Calculated properties

tungsten triselenide (P4/nmm, #129); revPBE (remark: doubtful: it includes the strain energy of another functional's geometry); formation enthalpy: 0.13 eV/atom